First-principles data

r2SCAN with HSE06 band edges gives the Ni_Sr defect in cubic strontium titanium oxide (remark: The perfect crystal gains by a distortion that a defect or a carrier set off in another calculation, so it is probably unstable at 0 K, and these numbers are for the undistorted form; this method failed its lab check on such levels) a transition level above valence band (+2/+1) of 0.73 eV and a transition level below conduction band (0/-1) of 0.42 eV.

r2SCAN with spin–orbit coupling predicts that ZnTaO3 (P-1) has a undoped conductivity over relaxation time (900 K) of 2.6e-05 ×10¹⁸ per Ω m s.

r2SCAN with HSE06 band edges predicts that the Hf_Tb defect in tetragonal terbium orthophosphate (under the most favorable growth conditions for the defect) has a formation energy with Fermi level in mid gap of 0.54 eV.

r2SCAN with spin–orbit coupling predicts that monoclinic CuPt2Ni8 (C2/m, No. 12) has a magnetic anisotropy constant of 1.26 MJ/m³, a magnetic anisotropy energy of 0.13 meV per magnetic atom, a magnetic anisotropy field of 5.3 T, a magnetic hardness parameter of 2.09 and a bound on the energy product of 72 kJ/m³.

HSE06 with spin–orbit coupling predicts that rock-salt LaN (Fm-3m) has a undoped Seebeck coefficient (300 K) of -466 μV/K, a undoped Seebeck coefficient (600 K) of -241 μV/K and a undoped Seebeck coefficient (900 K) of -166 μV/K.

r2SCAN+rVV10 shifted to the HSE06 gap gives orthorhombic SnRb2Br3Cl (Immm, No. 71) an onset of direct absorption at 10 per μm of 2.14 eV.

r2SCAN gives tetragonal PtZrBa (P4/nmm, No. 129) a field gradient Vzz (Pt) of -10.5 ×10²¹ V/m² and a field gradient's asymmetry (Pt) of 0.00.

r2SCAN with spin–orbit coupling predicts that holes in the valence band of monoclinic ZnH2Se2O8 (P21/c, No. 14) (remark: The holes are so heavy that they may hop rather than move in bands, which the calculation assumes) has a highest power factor over relaxation time (900 K) of 17 ×10¹⁰ W/(m K² s).

r2SCAN predicts that monoclinic TaSb3O8 (Pc, No. 7) has a hole Frohlich coupling of 5.19 and a hole polaron binding of 350 meV.

r2SCAN predicts that orthorhombic PtIrRhMn (Pmmm, No. 47) has a field gradient's asymmetry (Rh) of 0.03.

r2SCAN predicts that the Mn 2p core level of BaMn2(P2O7)2 (P-1) (reference: ferromagnetic MnP, in space group 62) has a binding energy from the valence band top of 639.48 eV, a binding energy shift of 0.78 eV and a screening part of the shift of 0.98 eV.

r2SCAN+rVV10 gives SiC(110) (F-43m) deposited on cubic Y3Al5O12(110) a work of separation of 1.65 J/m² and an interface dipole of 0.83 eV.

r2SCAN with HSE06 band edges predicts that the Ir_La defect in hexagonal lanthanum(III) oxide (P-3m1, No. 164) (under the most favorable growth conditions for the defect) has a formation energy with Fermi level at valence band top (charge +1) of 0.05 eV, a formation energy with Fermi level at valence band top (charge -1) of 4.81 eV and a formation energy with Fermi level at valence band top (charge -2) of 7.96 eV.

r2SCAN with HSE06 band edges gives the Sn_Bi defect in monoclinic BiLuO3 (C2/c, No. 15) (under the most favorable growth conditions for the defect) a formation energy with Fermi level in mid gap of 1.42 eV.

r2SCAN predicts that orthorhombic Ti2Sc (Pmmn, No. 59) has an electrons outside the atoms per formula unit of 0.06.

r2SCAN+U predicts that cubic CuAgK2F6 (Fm-3m, No. 225) has a field gradient Vzz (K) of -0.04 ×10²¹ V/m², a field gradient's asymmetry (K) of 0.03, a quadrupole coupling size (K) of 0.058 MHz, a highest NQR line (K) of 0.029 MHz and a field gradient Vzz (Ag) of -0.32 ×10²¹ V/m².

HSE06 with spin–orbit coupling predicts that holes in the valence band of trigonal Sb4SiTe7 (P-3m1, No. 164) has a Seebeck coefficient at 900 K (doping 1e+18 per cm³) of 70 μV/K.

r2SCAN with HSE06 band edges predicts that the Nb_Ti defect in triclinic TiMg4N4 (P-1, No. 2) (under the most favorable growth conditions for the defect) (remark: further charges may be stable) has a formation energy with Fermi level in mid gap of -0.61 eV.

r2SCAN+U+rVV10 shifted to the HSE06 gap predicts that monoclinic CoH2Br2 (C2/m, No. 12) has an onset of direct absorption at 10 per μm of 4.63 eV.

r2SCAN predicts that tetragonal Pt2YSi2 (I4/mmm, No. 139) has a width of hyperbolic range of 0.00 eV.

HSE06 gives Cr on Al's site in amorphous Al2O3 (mean over sites) (remark: this method failed its lab check; a learned potential made the glass; often metastable) a transition level above valence band (+3/+2) of 0.00 eV and a transition level below conduction band (+3/+2) of 5.47 eV.

HSE06 with spin–orbit coupling gives holes in the valence band of hexagonal ZnTe (zinc telluride) (P63mc, No. 186) a Seebeck coefficient at 600 K (doping 1e+18 per cm³) of 539 μV/K, a Seebeck coefficient at 600 K (doping 1e+19 per cm³) of 343 μV/K, a Seebeck coefficient at 600 K (doping 1e+20 per cm³) of 161 μV/K and a Seebeck coefficient at 600 K (doping 1e+21 per cm³) of 48 μV/K.

r2SCAN+rVV10 gives the 197Au nuclear gamma resonance (NGR) spectrum of monoclinic Au2Cs6H3Cl (C2/m, No. 12) a quadrupole splitting (Au) of 2.21 mm/s, a field gradient Vzz (Au) of 20.3 ×10²¹ V/m² and a field gradient's asymmetry (Au) of 0.41.

r2SCAN predicts that orthorhombic MnNb3 (Immm, No. 71) has a mean spins with what they induce (Mn) of 1.6 μB.

r2SCAN predicts that ScIrO4 (P21/c) has a field gradient Vzz (Ir) of -17.3 ×10²¹ V/m² and a field gradient's asymmetry (Ir) of 0.92.

r2SCAN predicts that tetragonal Sn2Pt9Fe (P4/mmm, No. 123) has a field gradient's asymmetry (Fe) of 0.03.

r2SCAN gives the 193Ir nuclear gamma resonance (NGR) spectrum of tetragonal IrRh2Nb3 (P4/mmm, No. 123) a quadrupole splitting (Ir) of 0.77 mm/s, a field gradient Vzz (Ir) of 4.99 ×10²¹ V/m² and a field gradient's asymmetry (Ir) of 0.00.

r2SCAN+rVV10 with HSE06 band edges predicts that Pnma BaH2(100) on Pbca ZnSb(100) has a valence offset (film less substrate) of -1.91 eV and a conduction offset (film less substrate) of 1.31 eV.

r2SCAN+rVV10 predicts that monoclinic Mg2P2Se6 (C2/m, No. 12) has a rms displacement at 298 K (Mg, a) of 0.107 Å, a rms displacement at 298 K (Mg, b) of 0.107 Å, a rms displacement at 298 K (Mg, c) of 0.147 Å, a rms displacement at 298 K (P, a) of 0.087 Å, a rms displacement at 298 K (P, b) of 0.088 Å and a rms displacement at 298 K (P, c) of 0.108 Å.

HSE06 with spin–orbit coupling predicts that holes in the valence band of triclinic Al4Sr3O9 (P-1, No. 2) (remark: The holes are so heavy that they may hop rather than move in bands, which the calculation assumes) has a highest power factor over relaxation time (300 K) of 6.4 ×10¹⁰ W/(m K² s), a highest power factor over relaxation time (600 K) of 8.3 ×10¹⁰ W/(m K² s) and a highest power factor over relaxation time (900 K) of 8.6 ×10¹⁰ W/(m K² s).

r2SCAN gives orthorhombic IrCsPoO6 (Imma, No. 74) a field gradient Vzz (Ir) of -6.91 ×10²¹ V/m² and a field gradient's asymmetry (Ir) of 0.71.

r2SCAN gives hexagonal AlW2TiC2 (P63/mmc, No. 194) a lowest plasmon of 23.42 eV and a width of hyperbolic range of 0.00 eV.